Calculated properties

Within PBEsol, Au2Br3Cs2I3 in Fmm2 is found to have a mixing energy relative to CsAuBr3 and CsAuI3 in the I4/mmm structure of 0.680 meV per atom.
Au2BrCs2I5 in Fmm2 was studied in PBEsol (remark: doubtful), where its mixing energy relative to CsAuBr3 and CsAuI3 in the I4/mmm structure equals 0.086 meV per atom.